Simulation summary

Within GGA-PBEsol, Ba3ZnAlSn2 in Imm2 is found to have a min. optical phonon freq. at Γ (imag. as negative) of 40.21 cm-1.